Calculated properties

| Compound | Symmetry | Method | Result |
|---|---|---|---|
| Cu-Au-Al compound Cu$_{8}$AuAl$_{2}$ | C2/m | r2SCAN | resistivity times mean free path along worst axis 10.6 ×10⁻¹⁶ Ω m² |
| rubidium silver iron chloride (Rb$_{3}$Ag$_{2}$FeCl$_{9}$) | P$\bar{3}$m1 | r2SCAN+U+rVV10 | resistivity times mean free path along worst axis 224 ×10⁻¹⁶ Ω m²; spin polarisation of current 100 % |
| Ga5Sn | Immm | r2SCAN | resistivity times mean free path along worst axis 8.07 ×10⁻¹⁶ Ω m² |
| Sr-Pd-Ga-Al compound SrPd$_{4}$Ga$_{2}$Al | R$\bar{3}$m | r2SCAN | resistivity times mean free path along worst axis 27.1 ×10⁻¹⁶ Ω m² |
| lanthanum nickel rhodium germanide (La$_{3}$Ni$_{2}$Rh$_{2}$Ge$_{4}$) | Immm | r2SCAN | resistivity times mean free path along worst axis 38.9 ×10⁻¹⁶ Ω m² |
| CaHf4Rh5 | P4/mmm | r2SCAN | resistivity times mean free path along worst axis 18.5 ×10⁻¹⁶ Ω m² |
| Ca-Ir-Sn compound CaIrSn | Pnma | r2SCAN | resistivity times mean free path along worst axis 24.3 ×10⁻¹⁶ Ω m² |
| Sr-Pd-Zn-Al compound Sr$_{2}$PdZnAl$_{6}$ | R$\bar{3}$ | r2SCAN | resistivity times mean free path along worst axis 36.9 ×10⁻¹⁶ Ω m² |
| La-Ni-Ir compound LaNiIr$_{2}$ | R$\bar{3}$m | r2SCAN | resistivity times mean free path along worst axis 23.0 ×10⁻¹⁶ Ω m² |
| niobium cobalt boride (Nb$_{2}$Co$_{3}$B$_{2}$) | C2/m | r2SCAN | resistivity times mean free path along worst axis 20.3 ×10⁻¹⁶ Ω m² |
| Ru$_{3}$Sc$_{3}$Ge$_{2}$P | P$\bar{6}$2m | r2SCAN | resistivity times mean free path along worst axis 274 ×10⁻¹⁶ Ω m² |
| Ca-Pd-Cu-Al compound Ca$_{2}$Pd$_{3}$CuAl$_{4}$ | P$\bar{4}$m2 | r2SCAN | resistivity times mean free path along worst axis 21.2 ×10⁻¹⁶ Ω m² |
| yttrium scandium arsenide (Y$_{2}$ScAs$_{2}$) | P4/mbm | r2SCAN | resistivity times mean free path along worst axis 28.9 ×10⁻¹⁶ Ω m²; spin polarisation of current 34 % |
| Pt-Rh-In compound Pt$_{2}$RhIn | P4/mmm | r2SCAN | resistivity times mean free path along worst axis 8.76 ×10⁻¹⁶ Ω m² |
| niobium selenide (Nb$_{2}$Se$_{3}$) | P2$_{1}$/m | r2SCAN | resistivity times mean free path along worst axis 74.4 ×10⁻¹⁶ Ω m² |
| Mn-Ni-Al compound Mn$_{3}$NiAl$_{4}$ | Pmmm | r2SCAN | resistivity times mean free path along worst axis 33.3 ×10⁻¹⁶ Ω m² |
| hafnium telluride (Hf$_{2}$Te$_{3}$) | C2/m | r2SCAN+rVV10 | resistivity times mean free path along worst axis 101 ×10⁻¹⁶ Ω m² |
| zirconium niobium carbide (ZrNb$_{2}$C$_{2}$) | Immm | r2SCAN | resistivity times mean free path along worst axis 37.7 ×10⁻¹⁶ Ω m² |
| Ni-Pt-Ag compound NiPtAg$_{2}$ | P4mm | r2SCAN | resistivity times mean free path along worst axis 29.1 ×10⁻¹⁶ Ω m² |
| silver mercury chloride (Ag$_{3}$HgCl$_{6}$) | P2$_{1}$/c | r2SCAN+rVV10 | resistivity times mean free path along worst axis 404 ×10⁻¹⁶ Ω m² |
| Ti-V-Mo compound Ti$_{3}$VMo | C2/m | r2SCAN | resistivity times mean free path along worst axis 21.2 ×10⁻¹⁶ Ω m² |
| Mg-Rh-Sn compound MgRh$_{4}$Sn$_{6}$ | I$\bar{4}$2m | r2SCAN | resistivity times mean free path along worst axis 53.9 ×10⁻¹⁶ Ω m² |
| Sr-Mg-In compound Sr$_{2}$MgIn$_{7}$ | P$\bar{4}$m2 | r2SCAN | resistivity times mean free path along worst axis 66.6 ×10⁻¹⁶ Ω m² |
| scandium ruthenium phosphide (ScRuP) | Pnma | r2SCAN | resistivity times mean free path along worst axis 37.1 ×10⁻¹⁶ Ω m² |
| Sn$_{4}$AuSeS$_{2}$ | P2/m | r2SCAN | resistivity times mean free path along worst axis 25.9 ×10⁻¹⁶ Ω m² |
| TaRh9Sn2 | P4/mmm | r2SCAN | resistivity times mean free path along worst axis 18.0 ×10⁻¹⁶ Ω m² |
| La6CoNiIn2 | P-1 | r2SCAN | resistivity times mean free path along worst axis 36.3 ×10⁻¹⁶ Ω m² |
| barium platinum boride (BaPt$_{2}$B) | Ima2 | r2SCAN | resistivity times mean free path along worst axis 33.2 ×10⁻¹⁶ Ω m² |
| BiGeTe$_{3}$ | P2$_{1}$/m | r2SCAN+rVV10 | resistivity times mean free path along worst axis 158 ×10⁻¹⁶ Ω m² |
| lanthanum niobium silicide (LaNbSi$_{3}$) | P6$_{3}$/mmc | r2SCAN | resistivity times mean free path along worst axis 23.5 ×10⁻¹⁶ Ω m² |
| iridium disulfide | C2/m | r2SCAN | resistivity times mean free path along worst axis 59.6 ×10⁻¹⁶ Ω m² |
| Ti$_{6}$GeSb$_{2}$ | P$\bar{6}$2m | r2SCAN | resistivity times mean free path along worst axis 54.2 ×10⁻¹⁶ Ω m² |